DFT results

SevenNet-0 (machine-learned potential) predicts that monoclinic In5P4Sb in Cm, #8 has an elastic Debye temperature of 229.5 K.

r²SCAN gives tetragonal ScHf4Zn5(110) surface in P4/mmm, #123 (6.9 Å thick) a work function of 4.2 eV.

optB88-vdW gives the (100) surface of Lu2Ni2In in P4/mbm (10.8 Å film) (remark: doubtful: it includes the strain energy of another functional's geometry) a surface energy of 1.5 J/m2.

PET-OMat-S (machine-learned potential) predicts that trigonal Ti2Ni3Si4 in P-3m1, #164 has an energy of formation of -0.4 eV/atom.

mBEEF gives the (110) facet of monoclinic cadmium stannate (Cd2SnO4) in C2/m, #12 (12.5 Å thick) an ionization energy of 6.6 eV.

r²SCAN+rVV10 gives the neutral V_Zr defect (next to 4 Si and 3 Zn) in orthorhombic Zr2ZnSi in Amm2, #38 (cell size N_atoms = 28) a density of states within about 0.4 eV of the Fermi level of 0.652 states/eV per atom.

r²SCAN+SOC predicts that the neutral v_V defect (site 1 of 5) in monoclinic V11Ir in C2/m, #12 (24-atom cell, V-rich growth conditions) (remark: doubtful: it includes the strain energy of another functional's geometry) has a defect formation energy of 2.7 eV.

HSE06+D3(BJ) predicts that Li2OsCl6 in R-3 has a largest spin moment on one atom of 1.626 μB.

r²SCAN gives the neutral V_Ti defect (8-fold site) in hexagonal Ti5In3 in P63/mcm, #193 (cell size N_atoms = 32) a mean outward shift of the defect site's first shell of neighbours of -0.114 Å and a largest shift of a host atom of 0.201 Å.

PET-OMat-S (machine-learned potential) gives hexagonal VMoSi in P-62m, #189 a shear modulus (Hill average) of 103.1 GPa, a Young's modulus (Hill average) of 265.8 GPa, an elastic constant C11 of 340.1 GPa, an elastic constant C12 of 158.7 GPa, an elastic constant C13 of 147.5 GPa and an elastic constant C33 of 303.5 GPa.

optB88-vdW predicts that double perovskite MgLa2GeO6 has a calculated widest gap near the Fermi level of 4.355 eV and a calculated gap between filled and empty levels of 4.355 eV.

GGA-PBEsol gives hexagonal Nb4B2SnGe in P-6m2, #187 a lowest optical phonon at the zone centre (negative if imaginary) of 90.15 cm⁻¹.

r²SCAN+D3(BJ) predicts that a freestanding sheet of monoclinic ZrSnSe4 in C2/m, #12 (thickness of 2 layers) (remark: doubtful) has a work function of 6.2 eV.

HISS gives trigonal Sr2CN2F2(10-11) surface in P-3m1, #164 (9.6 Å thick) an electron affinity of 0.9 eV.

r²SCAN+rVV10 gives the Ag_Al defect (site 4 of 4) in kyanite (Al2SiO5) (1 in every 8 substituted) a net spin moment of the cell of 2 μB and a largest spin moment on one atom of 0.858 μB.

GGA-PBEsol gives MgRuIrGe in F-43m an elastic constant C44 of 92.63 GPa, a Poisson's ratio (Hill average) of 0.301, a longitudinal speed of sound in a polycrystal of 5.369 km/s, a transverse speed of sound in a polycrystal of 2.864 km/s and an elastic Debye temperature of 397.2 K.